| Crystal | System | Functional | Remark | Result |
|---|---|---|---|---|
| reaction [Cu(NH2OH)(H2O)3]⁺ + NH2OH ⇌ [Cu(NH2OH)2]⁺ + 3 H2O in water | ligand, in any protonation state: hydroxylamine | ωB97M-V/SMD//B3LYP-D4 with 12 explicit outer waters | this method missed its lab check; the method's mean absolute error on like measurements is 1.8 log units | common logarithm of the equilibrium binding constant at 25 °C 2.5; standard reaction Gibbs energy at 25 °C -14.2 kJ mol⁻¹ |
| reaction [Cd(H2O)7]²⁺ + C3H4N2 ⇌ [Cd(C3H4N2)(H2O)5]²⁺ + 2 H2O in aqueous solution | ligand, in any protonation state: pyrazole | PBE0-D3(BJ)/SMD//B3LYP-D4 with no outer waters | the same calculation in ωB97M-V/SMD missed its lab check; the method's mean absolute error on like measurements is 8.8 log units | common logarithm of the equilibrium binding constant at 25 °C 3.8 |
| aqueous equilibrium [Pb(H2O)6]²⁺ + C2H4O7P2⁴⁻ ⇌ [Pb(C2H4O7P2)(H2O)]²⁻ + 5 H2O | ligand, in any protonation state: 1-hydroxyethane-1,1-diphosphonate | ωB97M-V/C-PCM//B3LYP-D4 with no outer waters | the same calculation in ωB97M-V/SMD missed its lab check | common logarithm of the equilibrium binding constant at 25 °C 50.5 |
| the aqueous equilibrium [Cu(H2O)4]⁺ + C3H6NO2⁻ ⇌ [Cu(C3H6NO2)(H2O)] + 3 H2O | ligand, in any protonation state: L-alaninate | LC-ωPBE-D3(BJ)/SMD//B3LYP-D4 with no outer waters | the same calculation in ωB97M-V/SMD missed its lab check; the method's mean absolute error on like measurements is 8.8 log units | common logarithm of the equilibrium binding constant at 25 °C 14.3 |
| binding of C4H5NO4²⁻ to [Fe(H2O)6]³⁺ in water to give [Fe(C4H5NO4)(H2O)3]⁺ and 3 H2O | ligand, in any protonation state: L-aspartate | ωB97M-V/C-PCM//B3LYP-D4 with no outer waters | the same calculation in ωB97M-V/SMD missed its lab check | common logarithm of the equilibrium binding constant at 25 °C 49.6 |
| reaction [Co(H2O)6]²⁺ + C2H8N2 ⇌ [Co(C2H8N2)(H2O)4]²⁺ + 2 H2O in aqueous solution | ligand, in any protonation state: ethylenediamine | r2SCAN-D4/SMD//B3LYP-D4 with no outer waters | the same calculation in ωB97M-V/SMD missed its lab check; the method's mean absolute error on like measurements is 8.8 log units | common logarithm of the equilibrium binding constant at 25 °C 12.1 |
| the aqueous equilibrium [Ga(H2O)6]³⁺ + CH4N2S ⇌ [Ga(CH4N2S)(H2O)5]³⁺ + H2O | ligand, in any protonation state: thiourea | r2SCAN-D4/SMD//B3LYP-D4 with no outer waters | the same calculation in ωB97M-V/SMD missed its lab check; the method's mean absolute error on like measurements is 8.8 log units | common logarithm of the equilibrium binding constant at 25 °C -1.0 |
| reaction of [Cr(NH3)5(H2O)]³⁺ with NH3 in water to yield [Cr(NH3)6]³⁺ and H2O | - | ωB97M-V/SMD//B3LYP-D4 with 12 explicit outer waters | this method missed its lab check; the method's mean absolute error on like measurements is 1.8 log units | common logarithm of the equilibrium binding constant at 25 °C 3.1; standard reaction Gibbs energy at 25 °C -17.9 kJ mol⁻¹ |
| reaction of [Ga(C2H3N3)(H2O)5]³⁺ with C2H3N3 in water to yield [Ga(C2H3N3)2(H2O)4]³⁺ and H2O | ligand, in any protonation state: 1,2,4-triazole | ωB97M-V/C-PCM//B3LYP-D4 with no outer waters | the same calculation in ωB97M-V/SMD missed its lab check | common logarithm of the equilibrium binding constant at 25 °C 7.3 |
| binding of the CH3O3S⁻ anion to [Ni(H2O)6]²⁺ yielding [Ni(CH3O3S)(H2O)5]⁺ + H2O in water | ligand, in any protonation state: methanesulfonate | ωB97M-V/SMD//B3LYP-D4 with 12 explicit outer waters | this method missed its lab check; the method's mean absolute error on like measurements is 1.8 log units | common logarithm of the equilibrium binding constant at 25 °C 3.0; standard reaction Gibbs energy at 25 °C -17.1 kJ mol⁻¹ |
| the aqueous equilibrium [Ga(H2O)6]³⁺ + C6H5O⁻ ⇌ [Ga(C6H5O)(H2O)5]²⁺ + H2O | ligand, in any protonation state: phenolate | LC-ωPBE-D3(BJ)/SMD//B3LYP-D4 with no outer waters | the same calculation in ωB97M-V/SMD missed its lab check; the method's mean absolute error on like measurements is 8.8 log units | common logarithm of the equilibrium binding constant at 25 °C 17.3 |
| reaction of [Ir(NH3)4(H2O)2]³⁺ with NH3 in water to yield [Ir(NH3)5(H2O)]³⁺ and H2O | - | ωB97M-V/SMD//B3LYP-D4 with no outer waters | this method missed its lab check; the method's mean absolute error on like measurements is 8.1 log units | common logarithm of the equilibrium binding constant at 25 °C 11.6; standard reaction Gibbs energy at 25 °C -66.0 kJ mol⁻¹ |
| reaction of [In(H2O)6]³⁺ with C3H4N2 in water to yield [In(C3H4N2)(H2O)5]³⁺ and H2O | ligand, in any protonation state: pyrazole | PBE0-D3(BJ)/SMD//B3LYP-D4 with 12 explicit outer waters | the same calculation in ωB97M-V/SMD missed its lab check; the method's mean absolute error on like measurements is 2.2 log units | common logarithm of the equilibrium binding constant at 25 °C 2.0 |
| binding of the CH2N5⁻ anion to [Ga(CH3N5)(OH)(H2O)4]²⁺ yielding [Ga(CH3N5)2(OH)2(H2O)2]⁺ + H2O in water | ligand, in any protonation state: 5-aminotetrazolate | ωB97M-V/SMD//B3LYP-D4 with no outer waters | this method missed its lab check; the method's mean absolute error on like measurements is 8.1 log units | common logarithm of the equilibrium binding constant at 25 °C 8.9; standard reaction Gibbs energy at 25 °C -51.1 kJ mol⁻¹ |
| binding of the HO2⁻ anion to [Bi(H2O2)(OH)(H2O)4]²⁺ yielding [Bi(HO2)2(H2O)4]⁺ + H2O in water | ligand, in any protonation state: peroxide | PBE0-D3(BJ)/SMD//B3LYP-D4 with no outer waters | the same calculation in ωB97M-V/SMD missed its lab check; the method's mean absolute error on like measurements is 8.8 log units | common logarithm of the equilibrium binding constant at 25 °C 17.9 |
| the aqueous equilibrium [ZrCl4(H2O)2] + Cl⁻ ⇌ [ZrCl5(H2O)]⁻ + H2O | - | ωB97M-V/C-PCM//B3LYP-D4 with no outer waters | the same calculation in ωB97M-V/SMD missed its lab check | common logarithm of the equilibrium binding constant at 25 °C 6.6 |
| conversion of [Hg(H2O)6]²⁺ to dissolved [Hg(C2O4)(H2O)3] in water with uptake of one C2O4²⁻ and loss of 3 H2O | ligand, in any protonation state: oxalate | ωB97M-V/SMD//B3LYP-D4 with no outer waters | this method missed its lab check; the method's mean absolute error on like measurements is 8.1 log units | common logarithm of the equilibrium binding constant at 25 °C 14.6; standard reaction Gibbs energy at 25 °C -83.3 kJ mol⁻¹ |
| aqueous complexation reaction [Au(H2O)4]³⁺ + C3H3N2⁻ = [Au(C3H4N2)(OH)(H2O)2]²⁺ + H2O | ligand, in any protonation state: pyrazole | ωB97M-V/SMD//B3LYP-D4 with 12 explicit outer waters | this method missed its lab check; the method's mean absolute error on like measurements is 1.8 log units | common logarithm of the equilibrium binding constant at 25 °C 27.2; standard reaction Gibbs energy at 25 °C -155.5 kJ mol⁻¹ |
| aqueous complexation reaction [In(H2O)6]³⁺ + C2F3O2⁻ = [In(C2F3O2)(H2O)5]²⁺ + H2O | ligand, in any protonation state: trifluoroacetate | r2SCAN-D4/SMD//B3LYP-D4 with 12 explicit outer waters | the same calculation in ωB97M-V/SMD missed its lab check; the method's mean absolute error on like measurements is 1.9 log units | common logarithm of the equilibrium binding constant at 25 °C 2.3 |
| conversion of [Co(H2O)6]²⁺ to dissolved [Co(C4H4O6)(H2O)3] in water with uptake of one C4H4O6²⁻ and loss of 3 H2O | ligand, in any protonation state: L-tartrate | PBE0-D3(BJ)/SMD//B3LYP-D4 with 12 explicit outer waters | the same calculation in ωB97M-V/SMD missed its lab check; the method's mean absolute error on like measurements is 2.2 log units | common logarithm of the equilibrium binding constant at 25 °C 8.1 |
| aqueous-phase conversion of [Co(H2O)6]³⁺ to [Co(C2H8N2)(H2O)4]³⁺ by uptake of neutral C2H8N2 and loss of 2 H2O | ligand, in any protonation state: ethylenediamine | ωB97M-V/SMD//B3LYP-D4 with 12 explicit outer waters plus a DLPNO-CCSD(T) correction found without them | the same calculation in ωB97M-V/SMD missed its lab check; the method's mean absolute error on like measurements is 2.3 log units; a structure keeps a stray imaginary mode | common logarithm of the equilibrium binding constant at 25 °C 25.3 |
| binding of SO4²⁻ to [Sc(H2O)7]³⁺ in water to give [Sc(SO4)(H2O)5]⁺ and 2 H2O | ligand, in any protonation state: sulfate | PBE0-D3(BJ)/SMD//B3LYP-D4 with no outer waters | the same calculation in ωB97M-V/SMD missed its lab check; the method's mean absolute error on like measurements is 8.8 log units | common logarithm of the equilibrium binding constant at 25 °C 19.2 |
| replacement of H2O in [VCl5(H2O)] by Cl⁻ to form [VCl6]⁻ in aqueous solution | - | ωB97M-V/SMD//B3LYP-D4 with no outer waters | this method missed its lab check; the method's mean absolute error on like measurements is 8.1 log units | common logarithm of the equilibrium binding constant at 25 °C 7.3; standard reaction Gibbs energy at 25 °C -41.6 kJ mol⁻¹ |
| reaction [YF2(H2O)6]⁺ + F⁻ ⇌ [YF3(H2O)4] + 2 H2O in aqueous solution | - | r2SCAN-D4/SMD//B3LYP-D4 with no outer waters | the same calculation in ωB97M-V/SMD missed its lab check; the method's mean absolute error on like measurements is 8.8 log units | common logarithm of the equilibrium binding constant at 25 °C 15.7 |